Calculated properties

Crystal, Symmetry, Functional, Resistivity ρ at 300 K [μΩ-cm]
NbCuZn2, #123, r²SCAN, 9.2